Compound	Theory	Remark	Result
glassy ITZO (Zn:In:Sn = 65:20:15)	r²SCAN with HSE06's shift	a learned potential made the glass	refractive index at 633 nm 2.102
glassy Al-La-Nb-O (cation ratio Al:La:Nb = 64:28:8)	DFT-r2SCAN	a learned potential made the glass	ε(0) 13.6